Simulation summary

DD-RSH-CAM run on gallium phosphide (GaP), Au_Ga center (remark: may be too deep) finished: zero-phonon line (ZPL) for hole capture at q = -2 = 1.21 eV, reorganisation energy λ for hole capture by a centre of charge -2 = 0.15 eV, average vibrational quantum for hole capture by a center of charge -2 = 31 meV, Huang–Rhys factor (lower bound) for hole capture in the -2 charge state = 4.9, classical barrier ΔEb for non-radiative hole capture in the -2 charge state = 1.83 eV, luminescence band maximum for radiative capture of a hole by the defect with charge -2 = 1.06 eV
DFT (r2SCAN) run on titanium nitride (TiN) (space group Fm-3m, No. 225), ordered alloy formed by replacing 1 out of every 8 Ti atoms with Sc, neutral Ti7ScN8 cell of symmetry Fm-3m, in tension along [100], other stresses relaxed finished: lateral strain ε_lat parallel to [010] at 15% axial extension = -2.1 %, lateral strain ε_lat parallel to [010] at 17.5% axial extension = -2.4 %, lateral strain ε_lat parallel to [010] at 20% axial extension = -2.7 %